DFT results

binary-encounter-Bethe (BEB) theory on Hartree-Fock orbitals with an ωB97M-V threshold gives gaseous La(SH) (name: (sulfanyl)lanthanum) (remark: not checked against measurements; its ionization threshold is unsure; Hartree-Fock's electronic state may differ from DFT's; spin-contaminated) an electron-impact ionization rate constant (Maxwellian EEDF, Te = 2 eV) of 4.8e-15 m³/s, an electron-impact ionization rate constant (Maxwellian EEDF, Te = 3 eV) of 1.7e-14 m³/s, an electron-impact ionization rate constant (Maxwellian EEDF, Te = 5 eV) of 5.5e-14 m³/s and an electron-impact ionization rate constant (Maxwellian EEDF, Te = 10 eV) of 1.6e-13 m³/s.